Crystal; Space group; Case; Functional; Remark; Result
monoclinic CsCrP2Se7; C2; uniaxial [100] strain of +0.5%; MACE-MPA-0 (machine-learned potential); -; "energy relative to the unstrained cell 0.088 meV/atom; uniaxial stress, positive in tension 0.178 GPa"
monoclinic CoPdSi2; P21; +2% (001) biaxial strain, out-of-plane dimension fixed; SevenNet-0 (machine-learned potential); -; "energy relative to the unstrained cell 10.94 meV/atom; mean in-plane stress, positive in tension 6.426 GPa"
rhombohedral K4ZnCSe; R3m; -3% (0001) biaxial strain, out-of-plane dimension fixed; LDA; -; "energy relative to the unstrained cell 8.707 meV/atom; mean in-plane stress, positive in tension -1.792 GPa"
tetragonal Pb3SnTe4; P4/mmm; (001)-plane biaxial strain: -2.4%; PBE; doubtful; energy relative to the unstrained cell 15.86 meV/atom